Relaxed structures from a DFT study of H on S's site in Zn4SeS3 (P-43m)

They can include metastable forms and reference structures, such as a clean host or a free molecule. Learned potentials proposed many of the starting structures, and made any amorphous part.

A periodic cell (HS17Se6Zn24, charge +1), relaxed in r2SCAN:
48
Lattice="-5.4591 -5.4591 5.4591 -5.4591 5.4591 5.4591 -5.4591 0 -10.9182" pbc="T T T"
Zn -6.906 -1.396 -9.46
Zn -6.982 1.577 -7.016
Se -5.492 0.156 -5.608
S -8.111 -2.684 -5.495
S -8.243 2.751 -5.446
Se -10.992 -0.135 -5.296
Zn -9.128 -4.379 -4.405
Zn -6.76 -1.323 -4.122
Zn -9.563 1.391 -4.077
Zn -12.447 -1.563 -3.87
S -5.425 -2.678 -2.763
S -8.116 0.056 -2.782
H -11.824 -2.723 -2.713
S -13.695 0.006 -2.673
S -2.735 0.014 -2.73
S -10.902 2.755 -2.74
Zn -12.279 1.411 -1.464
Zn -6.777 -4.024 -1.427
Zn -4.036 -1.384 -1.377
Zn -6.821 1.467 -1.394
Zn -9.536 4.09 -1.394
Zn -9.096 -1.049 -1.076
S -8.119 -2.753 0.026
Se -10.922 -0.001 -0.004
Se -5.485 -0.003 -0.006
Se -0.071 0.037 0.043
S -8.197 2.757 -0.008
Zn -9.528 -4.074 1.387
Zn -12.282 -1.47 1.398
Zn -9.493 1.417 1.412
Zn -4.119 1.395 1.411
Zn -6.864 4.05 1.432
Zn -6.819 -1.392 1.46
S -10.871 -2.721 2.729
S -13.571 -0.02 2.742
S -8.182 0.005 2.746
S -5.45 -2.733 2.765
S -2.796 0.005 2.75
S -5.498 2.7 2.786
Zn -6.901 -4.013 4.056
Zn -9.512 -1.371 4.082
Zn -4.11 -1.376 4.104
Zn -4.139 4.074 4.089
Zn -6.857 1.338 4.152
S -8.241 -2.745 5.481
Se -10.927 0.002 5.48
S -8.188 2.731 5.489
Zn -9.525 1.403 6.872

A periodic cell (HS17Se6Zn24, charge -1), relaxed in r2SCAN with forces of up to 0.11 eV/Å left:
48
Lattice="-5.4591 -5.4591 5.4591 -5.4591 5.4591 5.4591 -5.4591 0 -10.9182" pbc="T T T"
Zn -6.917 -1.354 -9.456
Zn -7.004 1.867 -7.328
Zn -9.599 -1.397 -6.773
Zn -9.61 4.152 -6.747
Se -5.53 0.21 -5.717
S -8.101 -2.713 -5.509
S -8.306 2.714 -5.454
Se -10.934 -5.304 -5.279
Se -11.077 -0.221 -5.238
Zn -6.767 -1.279 -4.224
Zn -9.602 1.342 -4.099
Zn -9.32 -3.92 -3.944
Zn -12.453 -1.861 -3.591
H -9.723 -2.743 -2.761
S -8.122 0.023 -2.817
S -2.745 -0.016 -2.744
S -10.935 2.729 -2.742
Zn -9.319 -1.556 -1.591
Zn -4.071 -1.435 -1.43
Zn -12.309 1.348 -1.45
Zn -6.855 1.421 -1.444
Zn -9.548 4.109 -1.431
Se -10.848 -0.158 -0.179
S -8.119 -2.775 -0.008
Se -5.498 -0.023 -0.031
S -8.208 2.734 -0.042
Zn -9.535 -4.113 1.317
Zn -12.314 -1.466 1.29
Zn -9.531 1.322 1.3
Zn -6.865 -1.414 1.415
Zn -4.115 1.378 1.412
Zn -6.868 4.017 1.418
S -10.907 2.728 2.618
S -10.907 -2.749 2.664
S -13.553 -0.051 2.694
S -8.202 -0.003 2.721
S -5.508 -2.743 2.764
S -2.846 -0.03 2.774
S -5.502 2.707 2.816
Zn -9.537 -1.423 4.028
Zn -12.258 1.382 4.017
Zn -6.917 -4.056 4.108
Zn -6.849 1.295 4.174
S -8.286 -2.751 5.446
Se -10.912 -0.024 5.467
S -8.197 2.732 5.476
Zn -9.543 1.416 6.89
S -8.282 0.012 8.229

A periodic cell (HS17Se6Zn24, charge -3), relaxed in r2SCAN with forces of up to 0.19 eV/Å left:
48
Lattice="-5.4591 -5.4591 5.4591 -5.4591 5.4591 5.4591 -5.4591 0 -10.9182" pbc="T T T"
Zn -6.861 -1.285 -9.487
S -8.2 0.058 -8.15
Zn -9.506 -1.351 -6.844
Se -5.495 0.011 -5.596
S -8.14 -2.699 -5.525
S -8.33 2.765 -5.451
Se -10.885 -5.259 -5.323
Zn -6.854 -1.321 -4.136
Zn -9.549 1.338 -4.079
Zn -12.376 -1.799 -3.754
Zn -9.478 -3.613 -3.746
S -10.919 2.75 -2.779
S -8.216 -0.03 -2.75
S -2.721 -0.025 -2.748
Zn -12.224 -3.23 -1.825
Zn -9.71 -2.176 -1.83
Zn -6.881 1.388 -1.519
Zn -6.863 -4.093 -1.427
Zn -4.068 -1.415 -1.419
Zn -12.301 1.415 -1.418
Zn -9.499 4.086 -1.436
Zn -15.036 -1.263 -1.322
H -10.964 -2.725 -0.853
Se -10.838 -0.021 -0.152
S -8.112 -2.775 0.017
Se -5.472 0.017 -0.033
S -8.149 2.727 -0.041
Zn -12.302 -1.374 1.242
Zn -9.524 -4.132 1.269
Zn -9.571 1.404 1.294
Zn -6.879 -1.392 1.374
Zn -4.04 1.397 1.404
Zn -6.843 4.035 1.389
S -10.911 -2.752 2.612
S -5.481 -2.695 2.722
S -13.573 -0.049 2.679
S -8.206 0.038 2.694
S -10.92 2.732 2.692
S -5.467 2.733 2.769
Zn -9.556 -1.422 3.961
Zn -6.868 -4.06 4.068
Zn -6.833 1.336 4.117
S -8.281 -2.738 5.358
Se -10.883 -0.013 5.448
S -8.161 2.767 5.454
Se -5.572 -0.157 5.573
Zn -9.516 1.454 6.864
S -8.257 0.074 8.189

A periodic cell (HS17Se6Zn24, charge -2, atomic moments summing to 0.5 μB), relaxed in r2SCAN with forces of up to 0.12 eV/Å left:
48
Lattice="-5.4591 -5.4591 5.4591 -5.4591 5.4591 5.4591 -5.4591 0 -10.9182" pbc="T T T"
Zn -6.895 -1.364 -9.479
S -8.215 0.014 -8.153
Zn -6.767 1.983 -7.236
Zn -9.523 -1.372 -6.826
Zn -9.545 4.088 -6.822
Se -5.521 0.171 -5.653
S -8.091 -2.715 -5.542
Se -10.922 -5.414 -5.401
S -8.27 2.712 -5.434
Se -11.012 -0.212 -5.284
Zn -6.835 -1.284 -4.173
Zn -9.562 1.336 -4.08
Zn -9.512 -3.857 -4.034
Zn -12.262 -1.951 -3.667
H -9.681 -2.757 -2.805
S -5.468 -2.698 -2.787
S -10.92 2.725 -2.751
S -5.473 2.706 -2.779
S -8.2 -0.028 -2.735
S -2.741 -0.036 -2.75
Zn -9.592 -1.668 -1.518
Zn -6.893 1.39 -1.451
Zn -6.864 -4.063 -1.439
Zn -4.073 -1.419 -1.401
Zn -12.297 1.347 -1.445
Zn -9.547 4.116 -1.438
Se -10.864 -0.061 -0.064
S -8.135 -2.763 0.035
Se -5.49 -0.005 -0.012
S -8.205 2.744 -0.036
Zn -9.535 -4.105 1.34
Zn -12.339 -1.419 1.329
Zn -6.854 -1.42 1.42
Zn -9.54 1.388 1.354
Zn -4.05 1.372 1.4
Zn -6.848 4.019 1.398
S -13.62 -0.008 2.675
S -8.191 0.008 2.728
S -5.471 -2.742 2.757
S -5.484 2.679 2.768
Zn -9.541 -1.426 4.022
Zn -6.89 -4.077 4.081
Zn -6.821 1.294 4.173
S -8.261 -2.758 5.403
Se -10.919 -0.008 5.447
S -8.194 2.719 5.467
Zn -9.518 1.386 6.894
S -8.217 -0.02 8.184

A periodic cell (HS17Se6Zn24, atomic moments summing to 0.5 μB), relaxed in r2SCAN:
48
Lattice="-5.4591 -5.4591 5.4591 -5.4591 5.4591 5.4591 -5.4591 0 -10.9182" pbc="T T T"
Zn -7.059 1.583 -7.028
Zn -9.581 -1.416 -6.794
Se -5.496 0.168 -5.649
S -8.123 -2.711 -5.487
S -8.29 2.754 -5.437
Se -10.928 -5.3 -5.283
Se -11.028 -0.151 -5.301
Zn -6.784 -1.309 -4.176
Zn -9.58 1.361 -4.058
Zn -9.367 -3.901 -3.919
H -9.902 -2.731 -2.752
S -8.137 0.013 -2.798
S -2.749 -0.001 -2.736
S -10.935 2.736 -2.736
Zn -9.36 -1.559 -1.587
Zn -4.073 -1.422 -1.425
Zn -12.289 1.368 -1.405
Zn -6.871 1.42 -1.423
Zn -9.529 4.097 -1.437
Se -10.846 -0.15 -0.162
S -8.137 -2.762 -0.013
Se -5.503 -0.02 -0.024
S -8.216 2.74 -0.03
Zn -12.297 -1.415 1.336
Zn -9.532 1.333 1.317
Zn -9.526 -4.069 1.355
Zn -6.873 -1.41 1.411
Zn -1.434 -1.369 1.434
Zn -4.159 1.391 1.417
Zn -6.883 4.034 1.415
S -10.905 2.729 2.638
S -10.921 -2.739 2.691
S -13.575 -0.018 2.709
S -8.208 -0.009 2.726
S -2.84 -0.02 2.738
S -5.497 -2.737 2.761
S -5.509 2.729 2.813
Zn -9.549 -1.408 4.037
Zn -12.259 1.395 4.035
Zn -6.893 -4.067 4.09
Zn -6.881 1.329 4.137
Zn -4.172 4.149 4.167
S -8.282 -2.773 5.458
Se -10.915 -0.019 5.476
S -8.201 2.738 5.478
Zn -9.548 1.422 6.876
Zn -7.075 -1.567 7.046
S -8.275 0.021 8.258

A periodic cell (HS35Se12Zn48, charge +1), relaxed in r2SCAN:
96
Lattice="5.4591 10.9182 5.4591 5.4591 5.4591 -10.9182 -5.4591 10.9182 -5.4591" pbc="T T T"
Zn 1.358 14.985 -12.318
Zn 4.067 12.249 -12.246
Zn 1.788 20.783 -11.992
Se -0.055 16.52 -11.065
Se -0.007 10.924 -10.914
S 2.719 13.661 -10.935
S 2.789 19.088 -10.897
Se 5.41 10.786 -10.788
Zn -1.394 15.058 -9.598
Zn 1.408 12.324 -9.533
Zn 6.817 12.318 -9.549
Zn 4.052 14.984 -9.539
Zn 1.355 17.773 -9.543
Zn 4.112 20.448 -9.471
Zn 3.978 9.35 -9.342
S 0.001 13.704 -8.256
H 4.6 8.196 -8.185
S -2.736 10.934 -8.196
S 2.697 10.918 -8.17
S 5.452 13.653 -8.203
S 2.712 16.389 -8.228
S 5.481 19.103 -8.169
S 2.727 21.838 -8.19
S 5.454 24.566 -8.193
Zn 3.961 7.027 -7.045
Zn 1.342 9.534 -6.857
Zn -1.353 12.34 -6.941
Zn 4.045 12.333 -6.896
Zn 1.4 14.987 -6.884
Zn 6.852 14.981 -6.875
Zn 4.038 17.779 -6.883
Zn 1.386 20.44 -6.869
Zn 4.055 23.24 -6.852
Zn 6.866 20.451 -6.835
S 2.732 2.749 -5.474
S -2.734 8.197 -5.46
S 2.689 8.206 -5.479
Se -0.032 10.932 -5.46
Se 5.435 10.92 -5.47
S 2.725 13.65 -5.484
S -2.676 13.685 -5.494
S 8.187 13.653 -5.473
Se 0.023 16.402 -5.484
Se 5.425 16.362 -5.49
Se 10.887 16.378 -5.45
S 2.728 19.119 -5.479
S 8.174 19.088 -5.452
Zn -3.681 11.989 -4.399
Zn 1.4 6.832 -4.073
Zn -1.348 9.443 -4.051
Zn 4.033 9.492 -4.069
Zn 1.416 12.305 -4.089
Zn -1.328 14.989 -4.07
Zn 4.047 14.971 -4.071
Zn 1.423 17.789 -4.074
Zn 6.809 17.758 -4.092
Zn 4.046 20.437 -4.07
Zn 6.864 12.331 -4.049
Zn 9.491 14.959 -4.034
S -2.67 16.424 -2.764
S 8.148 16.381 -2.761
S 0.024 19.131 -2.752
S -2.715 5.451 -2.717
S 2.718 5.45 -2.727
S 0.011 8.127 -2.689
S 5.447 8.194 -2.746
S -2.673 10.893 -2.707
S 2.728 10.91 -2.744
S 5.454 13.647 -2.746
S 0.039 13.66 -2.745
S 2.73 16.382 -2.74
S 5.444 19.107 -2.745
Zn 1.353 4.073 -1.404
Zn 4.05 6.859 -1.416
Zn 1.403 9.506 -1.41
Zn -1.326 12.33 -1.417
Zn 4.052 12.316 -1.417
Zn 1.418 14.999 -1.392
Zn 6.842 14.977 -1.408
Zn -1.34 17.833 -1.399
Zn 4.046 17.783 -1.414
Zn 1.4 20.445 -1.412
S 2.723 8.172 -0.002
Se 0.023 10.917 0.003
Se 5.458 10.93 -0.01
S 2.729 13.643 -0.006
Se 0.01 16.39 0.005
Se 5.448 16.382 -0.016
Zn 4.058 9.521 1.379
Zn 1.417 12.319 1.412
Zn 6.86 12.336 1.385
Zn 4.052 14.977 1.383
Zn 1.419 17.778 1.417
S 2.746 10.913 2.731
S 5.452 13.649 2.722
Zn 4.047 12.337 4.045

A periodic cell (HS35Se12Zn48, charge -1), relaxed in r2SCAN:
96
Lattice="5.4591 10.9182 5.4591 5.4591 5.4591 -10.9182 -5.4591 10.9182 -5.4591" pbc="T T T"
S 2.733 10.926 -13.624
S -0.004 13.671 -13.647
H 1.269 19.117 -13.64
Zn 1.613 20.299 -12.476
Zn 1.349 15.045 -12.284
Zn 4.079 12.227 -12.188
Se -0.121 16.595 -11.136
Se -0.015 10.953 -10.925
S 2.709 13.68 -10.924
S 2.808 19.083 -10.887
Se 5.521 5.622 -10.753
Se 5.361 10.74 -10.716
Zn -1.385 15.123 -9.635
Zn 1.35 17.749 -9.606
Zn 1.383 12.363 -9.518
Zn 4.065 14.974 -9.53
Zn 4.08 20.457 -9.505
Zn 6.875 23.255 -9.49
Zn 3.962 9.078 -9.05
S -0.026 13.75 -8.253
S -0.01 8.212 -8.194
S -2.732 10.96 -8.176
S 2.66 10.966 -8.184
S 5.467 13.647 -8.2
S 2.713 16.392 -8.239
S 5.461 19.11 -8.194
S 2.718 21.847 -8.205
Zn 3.947 7.343 -7.336
Zn 4.072 12.276 -6.896
Zn -1.373 12.389 -6.904
Zn 1.423 14.985 -6.884
Zn 6.858 14.984 -6.871
Zn 4.034 17.784 -6.89
Zn 1.389 20.436 -6.879
Zn 6.844 20.442 -6.85
Zn 4.043 23.26 -6.873
Zn 1.373 9.572 -6.835
Zn 9.522 17.808 -6.798
Se 5.535 10.786 -5.623
S 2.727 2.76 -5.471
S 2.741 13.631 -5.486
S -2.667 13.715 -5.49
S 8.206 13.67 -5.467
Se 0.065 16.429 -5.475
Se 5.415 16.367 -5.494
S 2.74 19.137 -5.468
S 8.13 19.108 -5.479
S -2.727 8.22 -5.44
S 2.664 8.217 -5.443
Se -0.05 10.952 -5.45
Zn 6.848 12.254 -4.154
Zn 1.397 6.862 -4.057
Zn 4.071 9.516 -4.132
Zn 1.406 12.314 -4.078
Zn -1.328 15.023 -4.094
Zn 4.045 14.966 -4.075
Zn 6.823 17.763 -4.098
Zn 4.061 20.471 -4.051
Zn -1.365 9.489 -4.015
Zn 9.512 15.033 -4.04
Zn 1.431 17.829 -4.03
Zn -3.854 12.479 -3.907
S 5.465 8.199 -2.766
S 2.748 10.912 -2.759
S 5.454 13.601 -2.788
S -2.638 16.434 -2.763
S 8.118 16.366 -2.752
S -0.006 2.747 -2.714
S 2.72 5.473 -2.719
S -0.009 8.126 -2.666
S -2.663 10.894 -2.684
S 0.029 13.665 -2.73
S 2.747 16.393 -2.727
S 0.046 19.183 -2.69
Zn 4.077 6.868 -1.425
Zn 1.433 9.488 -1.426
Zn -1.331 12.301 -1.377
Zn 4.055 12.313 -1.42
Zn 1.41 14.998 -1.396
Zn 6.837 14.962 -1.435
Zn -1.359 17.824 -1.399
Zn 4.068 17.811 -1.39
Zn 1.352 4.114 -1.349
Zn 1.391 20.55 -1.303
S 2.742 8.167 0.006
Se 0.061 10.895 0.01
Se 5.465 10.931 -0.003
S 2.735 13.649 -0.004
Se 0.018 16.402 0.012
Se 5.45 16.372 -0.006
Zn 1.368 6.812 1.369
Zn 4.062 9.523 1.398
Zn 1.423 12.317 1.42
Zn 6.856 12.355 1.401
Zn 4.05 14.988 1.406
S 2.765 10.927 2.754

A periodic cell (HS35Se12Zn48, atomic moments summing to 0.5 μB), relaxed in r2SCAN:
96
Lattice="5.4591 10.9182 5.4591 5.4591 5.4591 -10.9182 -5.4591 10.9182 -5.4591" pbc="T T T"
Zn 1.562 17.951 -14.811
S 2.735 10.925 -13.628
S 0.003 13.677 -13.64
Zn 1.376 15.031 -12.294
Zn 4.067 12.264 -12.227
Se -0.076 16.55 -11.066
Se -0.01 10.945 -10.922
S 2.723 13.678 -10.913
S 2.792 19.09 -10.908
Se 5.517 5.62 -10.751
Se 5.383 10.787 -10.763
Zn -1.394 15.081 -9.587
Zn 1.379 17.786 -9.564
Zn 1.375 12.366 -9.523
Zn 4.081 14.988 -9.521
Zn 4.072 20.461 -9.511
Zn 6.868 23.251 -9.495
Zn 3.875 9.343 -9.328
S -0.021 8.211 -8.18
H 6.5 8.21 -8.184
S -2.734 10.954 -8.164
S 2.664 10.962 -8.155
S 5.473 13.645 -8.196
S -0.02 13.728 -8.221
S 2.719 16.394 -8.227
S 5.459 19.114 -8.195
S 2.723 21.852 -8.199
Zn 3.878 7.053 -7.045
Zn 7.029 9.375 -7.027
Zn 4.093 12.297 -6.861
Zn -1.386 12.369 -6.875
Zn 1.426 14.996 -6.87
Zn 6.862 14.988 -6.867
Zn 4.036 17.789 -6.884
Zn 6.836 20.449 -6.865
Zn 1.4 20.455 -6.861
Zn 4.046 23.263 -6.869
Zn 1.337 9.564 -6.832
Zn 9.548 17.784 -6.821
Se 5.536 10.786 -5.611
S 2.727 2.757 -5.46
S 2.738 13.629 -5.482
S -2.678 13.706 -5.465
S 8.206 13.673 -5.464
Se 0.067 16.436 -5.47
Se 5.414 16.367 -5.488
S 2.743 19.138 -5.462
S 8.131 19.077 -5.475
S -2.731 8.224 -5.429
S 2.663 8.229 -5.444
Se -0.039 10.962 -5.431
Zn 4.095 9.521 -4.112
Zn 1.414 12.324 -4.055
Zn 6.855 12.261 -4.147
Zn -1.319 15.02 -4.094
Zn 4.042 14.968 -4.068
Zn 9.53 15.016 -4.054
Zn 6.786 17.769 -4.08
Zn 1.381 6.843 -4.048
Zn -1.369 9.503 -4.021
Zn 1.425 17.836 -4.026
Zn 4.054 20.474 -4.047
S 2.753 10.902 -2.762
S 5.467 13.613 -2.785
S -2.648 16.407 -2.758
S 8.119 16.37 -2.768
S 0.002 2.754 -2.71
S 2.726 5.476 -2.714
S -0.003 8.145 -2.679
S 5.47 8.205 -2.745
S -2.676 10.914 -2.69
S 0.026 13.668 -2.724
S 2.744 16.396 -2.727
S 0.034 19.179 -2.684
Zn 1.379 4.094 -1.361
Zn 4.08 6.873 -1.407
Zn 1.438 9.492 -1.417
Zn -1.33 12.303 -1.378
Zn 4.061 12.315 -1.427
Zn 1.418 14.998 -1.392
Zn 6.83 14.957 -1.414
Zn -1.367 17.814 -1.398
Zn 4.047 17.806 -1.379
Zn 1.386 20.54 -1.302
S 2.742 8.17 0.016
Se 0.061 10.899 0.007
Se 5.463 10.942 0
S 2.741 13.645 -0.004
Se 0.016 16.396 0.007
Se 5.446 16.378 -0.008
Zn 1.392 6.818 1.392
Zn 4.068 9.528 1.401
Zn 1.425 12.321 1.418
Zn 6.859 12.344 1.413
Zn 4.049 14.981 1.404
S 2.763 10.929 2.755

A periodic cell (HS17Se6Zn24, charge +1), relaxed in r2SCAN with forces of up to 0.10 eV/Å left:
48
Lattice="-5.4591 -5.4591 5.4591 -5.4591 5.4591 5.4591 -5.4591 0 -10.9182" pbc="T T T"
Zn -6.865 -1.376 -9.5
S -8.07 0.115 -8.162
Zn -6.673 1.577 -6.834
S -8.123 -2.693 -5.539
Se -10.884 -0.011 -5.484
Se -5.455 0.004 -5.469
S -8.184 2.728 -5.469
Zn -9.128 -4.364 -4.407
Zn -9.484 1.369 -4.051
Zn -6.856 -1.376 -4.04
S -10.887 2.74 -2.778
S -8.308 -0.137 -2.707
S -2.693 -0.01 -2.731
S -5.5 2.654 -2.747
H -10.929 -2.744 -2.012
Zn -12.242 1.401 -1.468
Zn -6.819 -4.024 -1.393
Zn -9.716 -1.608 -1.401
Zn -4.038 -1.407 -1.411
Zn -6.922 1.304 -1.418
Zn -9.533 4.039 -1.39
S -8.211 -2.75 -0.017
Se -10.938 -0.033 -0.022
Se -5.451 -0.018 -0.018
S -8.19 2.701 -0.027
Zn -9.494 -4.095 1.403
Zn -12.307 -1.431 1.411
Zn -6.892 -1.379 1.362
Zn -9.519 1.383 1.374
Zn -4.049 1.365 1.4
Zn -6.863 4.043 1.367
S -5.435 -2.676 2.693
S -8.204 -0.006 2.724
S -10.902 2.734 2.705
S -5.456 2.71 2.693
S -13.618 -0.012 2.76
Zn -6.816 -4.018 3.989
Zn -9.582 -1.424 3.987
Zn -4.004 -1.347 3.98
Zn -6.857 1.408 4.033
Zn -4.093 4.011 4.043
Se -5.471 -5.44 5.44
S -8.223 -2.763 5.394
Se -10.91 -0.013 5.441
S -8.163 2.734 5.462
Zn -7.212 -1.097 6.514
Zn -9.545 1.43 6.825
S -8.222 0.013 8.197

A periodic cell (HS17Se6Zn24, charge +1), relaxed in HSE06:
48
Lattice="-5.4591 -5.4591 5.4591 -5.4591 5.4591 5.4591 -5.4591 0 -10.9182" pbc="T T T"
Zn -6.907 -1.395 -9.458
Zn -6.964 1.585 -7.026
Se -5.492 0.164 -5.617
S -8.114 -2.682 -5.484
S -8.238 2.754 -5.452
Se -10.99 -0.143 -5.289
Zn -9.153 -4.354 -4.38
Zn -6.756 -1.315 -4.127
Zn -9.562 1.39 -4.082
Zn -12.427 -1.572 -3.86
S -5.429 -2.676 -2.765
S -8.125 0.049 -2.782
H -11.777 -2.725 -2.71
S -13.692 -0.002 -2.67
S -2.735 0.012 -2.731
S -10.897 2.756 -2.739
Zn -12.281 1.415 -1.464
Zn -6.776 -4.024 -1.425
Zn -4.039 -1.381 -1.377
Zn -6.82 1.464 -1.399
Zn -9.534 4.095 -1.392
Zn -9.123 -1.072 -1.1
S -8.128 -2.753 0.018
Se -10.926 -0.007 -0.016
Se -5.494 -0.007 -0.008
S -8.2 2.751 -0.01
Se -0.073 0.049 0.058
Zn -9.529 -4.078 1.382
Zn -12.282 -1.468 1.4
Zn -9.502 1.413 1.41
Zn -4.124 1.388 1.406
Zn -6.862 4.051 1.427
Zn -6.821 -1.398 1.458
S -10.867 -2.72 2.727
S -13.576 -0.011 2.742
S -8.18 0.008 2.745
S -5.449 -2.734 2.767
S -2.794 0.008 2.754
S -5.5 2.697 2.783
Zn -6.901 -4.015 4.06
Zn -9.509 -1.369 4.085
Zn -4.11 -1.375 4.108
Zn -4.152 4.078 4.095
Zn -6.851 1.334 4.16
S -8.237 -2.743 5.488
Se -10.925 0.004 5.478
S -8.19 2.732 5.488
Zn -9.524 1.399 6.873

A periodic cell (HS17Se6Zn24, net moment 1 μB), relaxed in HSE06:
48
Lattice="-5.4591 -5.4591 5.4591 -5.4591 5.4591 5.4591 -5.4591 0 -10.9182" pbc="T T T"
Zn -7.049 1.602 -7.05
Se -5.501 0.178 -5.666
S -8.12 -2.71 -5.484
S -8.292 2.749 -5.441
Se -10.925 -5.293 -5.273
Se -11.033 -0.167 -5.287
Zn -6.775 -1.302 -4.183
Zn -9.587 1.36 -4.06
Zn -9.374 -3.892 -3.911
Zn -12.523 -1.59 -3.85
H -9.914 -2.73 -2.752
S -8.14 0.012 -2.802
S -2.751 0 -2.736
S -10.937 2.739 -2.731
Zn -9.367 -1.567 -1.593
Zn -4.077 -1.421 -1.423
Zn -12.291 1.364 -1.406
Zn -6.87 1.416 -1.423
Zn -9.527 4.102 -1.437
Se -10.846 -0.155 -0.171
S -8.134 -2.763 -0.012
Se -5.496 -0.013 -0.025
S -8.215 2.741 -0.029
Zn -9.529 -4.072 1.347
Zn -12.293 -1.42 1.327
Zn -9.537 1.327 1.308
Zn -6.871 -1.4 1.406
Zn -1.433 -1.364 1.434
Zn -4.156 1.391 1.422
Zn -6.881 4.037 1.415
S -10.904 2.727 2.634
S -10.918 -2.741 2.691
S -13.572 -0.018 2.703
S -8.206 -0.001 2.727
S -2.841 -0.022 2.747
S -5.506 -2.738 2.758
S -5.51 2.727 2.816
Zn -9.55 -1.402 4.039
Zn -12.256 1.391 4.035
Zn -6.894 -4.071 4.099
Zn -4.127 -1.422 4.127
Zn -6.872 1.323 4.148
Zn -4.178 4.151 4.172
S -8.283 -2.766 5.461
Se -10.915 -0.016 5.48
S -8.198 2.74 5.476
Zn -9.547 1.423 6.876
S -8.276 0.015 8.256

A periodic cell (HS17Se6Zn24, charge -1), relaxed in HSE06:
48
Lattice="-5.4591 -5.4591 5.4591 -5.4591 5.4591 5.4591 -5.4591 0 -10.9182" pbc="T T T"
Zn -6.912 -1.351 -9.458
Zn -6.994 1.859 -7.325
Zn -9.604 -1.398 -6.768
Zn -9.609 4.154 -6.741
Se -5.525 0.214 -5.718
S -8.105 -2.718 -5.505
S -8.306 2.707 -5.448
Se -10.931 -5.297 -5.275
Se -11.077 -0.227 -5.233
Zn -6.764 -1.275 -4.231
Zn -9.606 1.334 -4.098
Zn -9.335 -3.913 -3.933
Zn -12.446 -1.853 -3.598
H -9.699 -2.747 -2.761
S -8.121 0.022 -2.815
S -2.745 -0.017 -2.747
S -10.935 2.727 -2.74
Zn -9.328 -1.566 -1.603
Zn -4.073 -1.434 -1.428
Zn -12.306 1.342 -1.444
Zn -6.856 1.422 -1.441
Zn -9.549 4.114 -1.433
Se -10.84 -0.169 -0.186
S -8.118 -2.77 -0.007
Se -5.496 -0.021 -0.033
S -8.213 2.737 -0.04
Zn -9.536 -4.112 1.313
Zn -12.312 -1.465 1.285
Zn -9.539 1.319 1.294
Zn -6.862 -1.407 1.414
Zn -4.119 1.378 1.414
Zn -6.864 4.015 1.418
S -10.907 2.732 2.614
S -10.907 -2.748 2.664
S -13.551 -0.049 2.692
S -8.205 0.002 2.719
S -5.509 -2.744 2.764
S -2.853 -0.035 2.774
S -5.502 2.707 2.824
Zn -9.542 -1.417 4.03
Zn -12.256 1.384 4.018
Zn -6.916 -4.06 4.111
Zn -6.844 1.286 4.18
S -8.293 -2.751 5.442
Se -10.918 -0.022 5.467
S -8.193 2.734 5.472
Zn -9.546 1.419 6.881
S -8.288 0.02 8.226

A periodic cell (HS17Se6Zn24, net moment 1 μB), relaxed in HSE06:
48
Lattice="-5.4591 -5.4591 5.4591 -5.4591 5.4591 5.4591 -5.4591 0 -10.9182" pbc="T T T"
Zn -6.863 -1.342 -9.475
Zn -7.015 1.584 -7.001
Zn -9.552 -1.405 -6.783
Se -5.451 0.183 -5.648
S -8.087 -2.685 -5.474
S -8.269 2.761 -5.426
Se -10.999 -0.14 -5.286
Se -10.89 -5.265 -5.245
Zn -6.739 -1.287 -4.173
Zn -9.558 1.378 -4.046
Zn -9.32 -3.837 -3.855
Zn -12.491 -1.546 -3.866
S -8.109 0.024 -2.797
H -11.912 -2.706 -2.702
S -13.714 0.028 -2.656
S -2.715 0.015 -2.725
S -10.911 2.752 -2.72
Zn -9.315 -1.58 -1.604
Zn -4.042 -1.406 -1.414
Zn -12.265 1.371 -1.395
Zn -6.842 1.432 -1.418
Zn -9.49 4.105 -1.431
Zn -15.074 -1.286 -1.267
Se -10.81 -0.151 -0.172
S -8.094 -2.759 -0.001
Se -5.473 -0.004 -0.019
S -8.183 2.75 -0.014
Zn -12.259 -1.41 1.334
Zn -9.511 1.334 1.315
Zn -9.486 -4.055 1.367
Zn -6.838 -1.39 1.424
Zn -4.133 1.402 1.428
Zn -6.849 4.048 1.427
S -10.869 2.745 2.642
S -10.882 -2.726 2.704
S -13.535 -0.011 2.721
S -8.18 0.01 2.734
S -5.47 -2.725 2.774
S -2.814 -0.002 2.762
S -5.479 2.741 2.831
Zn -12.217 1.404 4.04
Zn -6.857 -4.058 4.119
Zn -9.516 -1.39 4.054
Zn -6.854 1.342 4.153
S -8.255 -2.75 5.475
Se -10.884 -0.003 5.491
S -8.171 2.756 5.49
Zn -9.518 1.435 6.887

A periodic cell (HS17Se6Zn24, charge -3), relaxed in HSE06:
48
Lattice="-5.4591 -5.4591 5.4591 -5.4591 5.4591 5.4591 -5.4591 0 -10.9182" pbc="T T T"
Zn -6.856 -1.287 -9.484
S -8.191 0.06 -8.146
Zn -9.505 -1.342 -6.836
Se -5.5 0.027 -5.612
S -8.137 -2.701 -5.528
S -8.331 2.765 -5.454
Se -10.883 -5.251 -5.313
Se -11.036 -0.162 -5.335
Zn -6.85 -1.316 -4.141
Zn -9.541 1.329 -4.08
Zn -9.466 -3.628 -3.756
Zn -12.388 -1.794 -3.768
S -2.715 -0.026 -2.754
S -10.916 2.741 -2.787
S -8.217 -0.039 -2.747
Zn -12.234 -3.238 -1.818
Zn -9.711 -2.185 -1.818
Zn -6.886 1.386 -1.523
Zn -6.871 -4.09 -1.441
Zn -4.069 -1.409 -1.424
Zn -12.292 1.406 -1.42
Zn -9.506 4.08 -1.44
Zn -15.035 -1.253 -1.316
H -10.971 -2.731 -0.793
Se -10.824 -0.042 -0.17
S -8.117 -2.773 0.015
Se -5.471 0.024 -0.035
S -8.153 2.723 -0.04
Zn -12.295 -1.378 1.234
Zn -9.53 -4.131 1.271
Zn -9.58 1.397 1.291
Zn -6.879 -1.384 1.371
Zn -4.032 1.402 1.411
Zn -6.834 4.03 1.386
S -10.914 -2.751 2.611
S -5.484 -2.684 2.732
S -13.577 -0.06 2.673
S -8.204 0.045 2.694
S -10.922 2.736 2.689
S -5.458 2.736 2.78
Zn -9.56 -1.412 3.954
Zn -6.866 -4.06 4.069
Zn -6.829 1.338 4.125
S -8.284 -2.735 5.352
Se -10.886 -0.005 5.442
S -8.165 2.77 5.456
Zn -9.527 1.461 6.866
S -8.256 0.076 8.185
